{"compound": "initially bare amorphous InGaZnO4, then modified (added HCl: 7.7 per nm²)", "system": "recoil ejection of GaCl from the surface, kick along the outward normal to the group GaCl as a whole with ligands that it shared with its neighbours, which has 3 Ga-O, 1 Ga-Cl and 1 Cl-Zn bonds to the surface and whose Ga lies 4.11 Å below the highest atom, 1.16 nm² cell at 0 K, one trajectory after a recoil of 12.54 eV, the departing fragment being the kicked atoms with any ligands that hung on them, less any that have broken away", "method": "r2SCAN molecular dynamics", "remark": "may be off, as the trajectory didn't conserve energy well; a learned potential made the glass", "greatest force pulling the departing fragment back [eV/Å]": 5.20, "rise of the departing fragment at the greatest force [Å]": 0.55}
{"compound": "bare monoclinic HfO2(-111)", "system": "recoil ejection of Hf from the surface, kick 25° from the outward normal at a random open azimuth to the Hf atom, which has 6 Hf-O bonds to the surface and lies 0.91 Å below the highest atom, 1.31 nm² cell at 0 K, one trajectory after a recoil of 28.91 eV, the departing fragment being the kicked atoms with any ligands that hung on them, less any that have broken away", "method": "r2SCAN molecular dynamics", "remark": "may be off, as the trajectory didn't conserve energy well", "greatest force pulling the departing fragment back [eV/Å]": 9.63, "rise of the departing fragment at the greatest force [Å]": 2.91}
{"compound": "initially bare Al(110), then modified (added O: 2.2 per nm²)", "system": "recoil ejection of AlO from the surface, kick along the outward normal to the group AlO as a whole with ligands that it shared with its neighbours, which has 6 Al-Al, 1 Al-O and 2 O-Al bonds to the surface and whose Al lies 1.29 Å below the highest atom, 0.90 nm² cell at 0 K, one trajectory after a recoil of 8.59 eV, the departing fragment being the kicked atoms with any ligands that hung on them, less any that have broken away", "method": "r2SCAN molecular dynamics", "greatest force pulling the departing fragment back [eV/Å]": 4.49, "rise of the departing fragment at the greatest force [Å]": 0.61}
{"compound": "N/Mo(110) at a coverage of 3.6 atoms/nm²", "system": "recoil ejection of MoN from the surface, 10.93 eV outward recoil normal to the surface applied to all of MoN including shared ligands, one trajectory, 10 Mo-Mo and 2 N-Mo bonds to the surface, Mo 1.08 Å below the highest atom, A = 0.84 nm², T = 0 K, fragment tracked as kicked atoms plus retained ligands, lost pieces excluded", "method": "r2SCAN molecular dynamics", "greatest force pulling the departing fragment back [eV/Å]": 4.82, "rise of the departing fragment at the greatest force [Å]": 0.74}